Computed values

HSE06 on r2SCAN geometries predicts that an O atom (bonded to 4 In; to 3 In and 1 Ga without the defect; 2.64 Å from the defect) at an O vacancy (charge +2; the missing O was bonded to 4 In; nearest metals In at 2.2 Å, In at 2.3 Å, In at 2.3 Å, In at 2.5 Å and In at 3.6 Å) in amorphous In-Ga-O with In:Ga = 2:1 (remark: such values missed their lab check; a learned potential made the glass) has an oxygen-17 quadrupolar coupling C_Q of 1.73 MHz.